Simulation summary

- low-density a-InGaZnO4 (ρ = 5.53 g/cm³), O atom (neighbours Ga at 1.82 Å (which has 4 O), In at 2.05 Å (5 O), In at 2.25 Å (4 O); 3.21 Å from the defect) at an O vacancy holding one H (charge -1; as H on metal; the missing O was bonded to 2 In and 1 Ga; nearest metals In at 1.9 Å, Ga at 1.9 Å, In at 2.1 Å, Zn at 3.9 Å and Zn at 3.9 Å): HSE06 ΔSCF on r2SCAN geometries (remark: not checked against measurements; a learned potential made the glass; metals trap two of the electrons, and in HSE06 such forms are almost never as stable as charge +1; without the cell's charged background, about 0.2 eV higher per unit of positive charge) core-electron binding energy shift ΔCEBE of O 1s from the O mean in the defect-free film -0.71 eV